DFT results

N12 run on TiRh8 (I4/mmm), (110) surface, 17.1 Å film finished: density of states within about 0.2 eV of the Fermi level = 1.415 states/eV per atom
hybrid DFT (HSE06) run on Ti₂MoAu(110) surface (No. 225), 11.1 Å slab finished: calculated band gap = 0.00 eV
hybrid DFT (HSE06) run on Y₃Ag₃SnSe₈ (No. 166), Pb_Ag center, 1 out of 6 (remark: doubtful: it includes the strain energy of another functional's geometry) finished: substitution energy = -0.59 eV
vdW-DF-cx run on Mg₂CdZn₄O₇ (No. 160), neutral V_Zn center (site 1 of 4), supercell of 42 atoms (remark: doubtful: the moment doesn't fit the electron count, so bands are partly filled on this k-mesh) finished: net spin moment of the cell = 1.762 μB, largest spin moment on one atom = 0.331 μB
DFT (LDA) run on Ag₂SeO₄ (No. 70) finished: calculated widest gap near the Fermi level = 0.290 eV, calculated gap between filled and empty levels = 0.290 eV
DFT (PBEsol) run on LaGaBi₂ (No. 191), Sb_Bi center (next to 4 Bi and 4 La), 1 out of 24 finished: substitution energy = -0.16 eV
TM run on Zr₈GaCo₃ (No. 89) finished: density of states within about 0.4 eV of the Fermi level = 1.276 states/eV per atom
SevenNet-0 (machine-learned potential) run on ZrSnO4 (C2/c), (001) surface, 3.8 Å film finished: surface energy = 0.79 J/m2
DFT (r2SCAN) run on Rb₂LaOsO₆(110) surface (No. 225), 6.0 Å slab finished: density of states within about 0.2 eV of the Fermi level = 0.454 states/eV per atom
r2SCAN+D3(BJ)+SOC run on Sc3Ir2Cu (P4/mmm) finished: density of states within about 0.2 eV of the Fermi level = 0.390 states/eV per atom
hybrid DFT (HSE06) run on VW (Fd-3m), (111) surface, 14.1 Å film finished: work function = 3.84 eV
hybrid DFT (HSE06) run on Ni₂CuAl₃ (No. 123), Mn_Cu center, 1 out of 4 (remark: doubtful) finished: net spin moment of the cell = 4.21 μB
hybrid DFT (HSE06) run on Hf₄AuGeN₂ (No. 187), Ga_Au center, 1 out of 4 (remark: doubtful: it includes the strain energy of another functional's geometry) finished: substitution energy = -0.05 eV
DFT (PBEsol) run on HfNbAg₂Ge₄ (No. 74) finished: energy of formation = -0.30 eV/atom
MACE-MPA-0 (machine-learned potential) run on MgLaCu2Ga2 (P-3m1) finished: volume = 19.3 Å³/atom
DFT (r2SCAN) run on Ba₄Rh₂AuZn(112̄0) surface (No. 187), 4.5 Å slab finished: work function = 2.50 eV
DD-r2SCANH run on CuBC4N4 (P-43m) finished: calculated widest gap near the Fermi level = 6.300 eV, calculated gap between filled and empty levels = 6.300 eV
r2SCANh run on NiSeO₄ (No. 63), Nb_Se center, 1 out of 6 finished: calculated widest gap near the Fermi level = 2.224 eV, calculated gap between filled and empty levels = 0.440 eV, net spin moment of the cell = 11 μB, largest spin moment on one atom = 1.730 μB
SOGGA11 run on Ge15C (P1), neutral Ge vacancy (site 2 of 15), 32-atom cell finished: density of states within about 0.4 eV of the Fermi level = 0.200 states/eV per atom
DFT (r2SCAN) run on ZnBr₂ (No. 122), Ga_Zn center, 1 out of 10 finished: lattice constant a = 5.838 Å, lattice constant c = 10.77 Å, mean distance from the doped site to its 4 nearest neighbours = 2.601 Å, change in volume per atom = 1.597 %
DFT (r2SCAN) run on Sc₂Se₂Te (No. 71), Bi_Te center, 1 out of 9 finished: net spin moment of the cell = 1 μB, largest spin moment on one atom = 0.400 μB
DFT (r2SCAN) run on NaLi₃Au₄Br₈ (No. 166) (remark: doubtful) finished: hole mass (harmonic mean over directions) = 1.486 m_e
HISS run on Ga₃Al₅P₅As₃ (No. 8), neutral V_P center (site 4 of 5), supercell of 32 atoms finished: calculated gap between filled and empty levels = 0.000 eV
hybrid DFT (HSE06) run on Na3AlF6 (P21/c), Pb substituting for Al, 1 in 4 finished: calculated widest gap near the Fermi level = 4.193 eV, calculated gap between filled and empty levels = 1.512 eV, net spin moment of the cell = 1 μB, largest spin moment on one atom = 0.252 μB